According to DD-RSH-CAM, Na_Sr (3-fold site) in Sr7H12Cl2 (P-6) (1 in 14) has a calculated energy gap between occupied and unoccupied states of 0.000 eV, a net spin magnetization integrated over the cell of 1 μ_B and a maximum atom-resolved spin moment of 0.032 μ_B.
According to HSE06, As substituting for S in Be2SSe (I-42d) (1 in 8) has a calculated energy gap between occupied and unoccupied states of 0.000 eV.
According to PBEsol, neutral V_Zn (site 1 of 7) in MgZn7S5Se3 (Cm) (32-atom cell) has a calculated energy gap between occupied and unoccupied states of 0.000 eV.
At the HSE06 level, SrSnGe (P3m1) shows a calculated energy gap between occupied and unoccupied states of 0.000 eV.
According to SCAN+rVV10, Zr3PTe14 (P1) (far pair) has a calculated energy gap between occupied and unoccupied states of 0.000 eV.
At the LDA level, Cd_In (next to 1 As and 3 Sb) in InAlAsSb (R3m) (1 in 8) (remark: doubtful: the moment doesn't fit the electron count, so bands are partly filled on this k-mesh) shows a calculated energy gap between occupied and unoccupied states of 0.000 eV.
At the DD-PBE0 level, Sn substituting for Fe in Rb2LiFeF6 (Fm-3m) (1 in 4) shows a calculated energy gap between occupied and unoccupied states of 0.000 eV, a net spin magnetization integrated over the cell of 14 μ_B and a maximum atom-resolved spin moment of 4.234 μ_B.
According to HSE06, neutral V_P (site 2 of 2) in Rb2P3 (Fmmm) (30-atom cell) has a calculated energy gap between occupied and unoccupied states of 0.645 eV, a net spin magnetization integrated over the cell of 1 μ_B and a maximum atom-resolved spin moment of 0.191 μ_B.
According to r2SCAN, BaCuSb (P63/mmc) has a calculated energy gap between occupied and unoccupied states of 0.000 eV.
According to DD-RSH-CAM, Cu_Cd in BaCdOSe (P63mc) (1 in 8) has a calculated energy gap between occupied and unoccupied states of 3.354 eV, a net spin magnetization integrated over the cell of 1 μ_B and a maximum atom-resolved spin moment of 0.902 μ_B.
At the v2-sregTM level, Br_Se (next to 3 As) in Sn2As2Se5 (P-3m1) (1 in 20) shows a calculated energy gap between occupied and unoccupied states of 0.000 eV.
At the BEEF-vdW level, Ni_In in CuAu-type copper indium sulfide (1 in 8) (remark: doubtful: the moment doesn't fit the electron count, so bands are partly filled on this k-mesh) shows a calculated energy gap between occupied and unoccupied states of 0.000 eV.